(001)-oriented RhPt8Pd2 surface (C2/m), 11.9 Å film | HSE06 hybrid DFT | calculated bandgap energy: 0.00 eV
(100)-oriented Pd4Au3Al surface (I4/mmm), 8.2 Å film | HSE06 hybrid DFT | calculated bandgap energy: 0.00 eV